First-principles data

single nickel atom on the (0001) face of osmium by r²SCAN+rVV10 → distance to the nearest Os atom (at the easiest hop's saddle) 2.33 Å, height above the clean surface's outermost atom (at the easiest hop's saddle) 1.85 Å, Bader charge (at the easiest hop's saddle) 0.10 e, magnitude of its Hirshfeld spin moment (at the easiest hop's saddle) 0.00 μB